Computed values

formula	symmetry	case	theory	remark	result
CdZr2Mo	P4/mmm	-	HSE06	-	density of states within about 0.2 eV of the Fermi level 0.620 states/eV per atom
Cd2Ca3Ge4	No. 12	at the lattice parameters of Ca3In2Ge4	r2SCAN	-	density of states within about 0.2 eV of the Fermi level 0.314 states/eV per atom
Mo2Hf3C2N3	No. 160	external pressure of 5 GPa	r2SCAN-L	-	density of states within about 0.2 eV of the Fermi level 0.366 states/eV per atom
AuHg4	I4/m	-	WC	-	density of states within about 0.2 eV of the Fermi level 0.331 states/eV per atom
CdAg2AuSc4	No. 166	-	r2SCAN	-	density of states within about 0.2 eV of the Fermi level 0.719 states/eV per atom
NdCeMg4Si4	No. 139	-	PBEsol+SOC	-	density of states within about 0.2 eV of the Fermi level 1.352 states/eV per atom; largest spin moment on one atom 3.034 μB; largest orbital moment on one atom, in size 2.083 μB
Sn2Cd3Se2Te3	No. 12	-1.5% (001) biaxial strain	WC	-	density of states within about 0.2 eV of the Fermi level 0.135 states/eV per atom
AlPt7Ge2	No. 139	-	r2SCAN	-	density of states within about 0.2 eV of the Fermi level 0.414 states/eV per atom
ordered Mo0.5W0.5Ir2Ga	No. 123	-	PBEsol	-	density of states within about 0.2 eV of the Fermi level 0.384 states/eV per atom
Pt4FeNi3	No. 123	-	OFR2	-	density of states within about 0.2 eV of the Fermi level 1.144 states/eV per atom; spin polarisation near the Fermi level -53.37 %; largest spin moment on one atom 3.056 μB
NbHf2S3Te3	No. 156	-2% (0001) biaxial strain	LDA	-	density of states within about 0.2 eV of the Fermi level 0.507 states/eV per atom
RhGa2Al6	P-62m	-	r2SCAN	-	density of states within about 0.2 eV of the Fermi level 0.251 states/eV per atom
Al2Hg2Y	No. 139	-	GAM	-	density of states within about 0.2 eV of the Fermi level 0.357 states/eV per atom
Cu6RhNi	No. 123	-	r2SCAN	-	density of states within about 0.2 eV of the Fermi level 0.703 states/eV per atom
TaOF2	No. 123	-	r2SCAN	-	density of states within about 0.2 eV of the Fermi level 0.443 states/eV per atom; mean Fermi velocity 4.515 10⁵ m/s; shear modulus (Hill average) 46.82 GPa; Young's modulus (Hill average) 127.5 GPa; elastic constant C11 331.5 GPa; elastic constant C12 26.09 GPa
PtB2SiO6	No. 148	-	AM05+SOC	-	density of states within about 0.2 eV of the Fermi level 0.952 states/eV per atom
Al5Cu4Rh	No. 12	+4.5% (010) biaxial strain	optB86b-vdW	-	density of states within about 0.2 eV of the Fermi level 0.296 states/eV per atom
Co3NiCu2	P4mm	-	r2SCAN	-	density of states within about 0.2 eV of the Fermi level 0.649 states/eV per atom; spin polarisation near the Fermi level -57.84 %; largest spin moment on one atom 1.930 μB
ZnSnPb2Te4	No. 12	-	PBEsol	-	density of states within about 0.2 eV of the Fermi level 0.115 states/eV per atom
Ga5Ti4Sc	No. 123	-	PBEsol	doubtful	density of states within about 0.2 eV of the Fermi level 0.736 states/eV per atom
IrCr3N	No. 221	-	LDA (VWN)	-	density of states within about 0.2 eV of the Fermi level 1.335 states/eV per atom; largest spin moment on one atom 0.000 μB
IrTi4Zr	No. 12	+2.25% (001) biaxial strain	BEEF-vdW	-	density of states within about 0.2 eV of the Fermi level 1.244 states/eV per atom; energy relative to the unstrained cell 10.78 meV/atom; mean in-plane stress, positive in tension 4.731 GPa
ordered GaAsSe1.5Te1.5	No. 10	uniaxial [010] strain of -1%	PBEsol	-	density of states within about 0.2 eV of the Fermi level 0.328 states/eV per atom
Y3C2	No. 166	at the lattice parameters of Y3O2	LDA	-	density of states within about 0.2 eV of the Fermi level 0.556 states/eV per atom
PbGe3	No. 122	-	HSE06	-	density of states within about 0.2 eV of the Fermi level 0.022 states/eV per atom
NiB4	R-3m	+1.6% biaxial strain in the (0001) plane, other dimensions held	OFR2	-	density of states within about 0.2 eV of the Fermi level 0.180 states/eV per atom; energy relative to the unstrained cell 5.569 meV/atom; mean in-plane stress, positive in tension 7.682 GPa
AuCu3Rh2La4	No. 8	-	r2SCAN	-	density of states within about 0.2 eV of the Fermi level 0.579 states/eV per atom
Ni5Fe3	No. 166	+1.6% (0001) biaxial strain	r2SCAN	-	density of states within about 0.2 eV of the Fermi level 0.896 states/eV per atom; spin polarisation near the Fermi level -69.01 %; largest spin moment on one atom 2.964 μB; energy relative to the unstrained cell 6.866 meV/atom; mean in-plane stress, positive in tension 5.975 GPa
In5Pd	No. 123	+1.5% axial strain along [110] at fixed cross-section	OFR2	-	density of states within about 0.2 eV of the Fermi level 0.385 states/eV per atom
GaNi6Mn	No. 187	-	WC	-	density of states within about 0.2 eV of the Fermi level 1.121 states/eV per atom; spin polarisation near the Fermi level -30.37 %; largest spin moment on one atom 3.121 μB
TaMoIr2Co4	Cmmm	+1.5% uniaxial strain along [001], other dimensions held	PBEsol	-	density of states within about 0.2 eV of the Fermi level 0.796 states/eV per atom; spin polarisation near the Fermi level 10.09 %; largest spin moment on one atom 0.279 μB; energy relative to the unstrained cell 3.815 meV/atom; uniaxial stress, positive in tension 6.712 GPa
Ga2CuPdCa	No. 119	external pressure of 2.5 GPa	HSE03	-	density of states within about 0.2 eV of the Fermi level 0.395 states/eV per atom